DFT results

gaseous ReI2
functional: PBE0-D3(BJ)
d_Re-I (central atom-ligand bond): 2.604 angstrom
IAO charge on the central Re: 0.79 e
Bader charge of the central Re atom: 0.84 e

gaseous ReI3⁺, quartet, cation of: rhenium triiodide
functional: ωB97X-D3(BJ)
distance from the rhenium centre to a ligand iodine atom: 2.465 angstrom
angle subtended at Re by two I atoms: 120 deg

gaseous ReI3
functional: PBE0-D3(BJ)
d_Re-I (central atom-ligand bond): 2.571 angstrom
IAO charge on the central Re: 0.75 e
Bader charge of the central Re atom: 0.92 e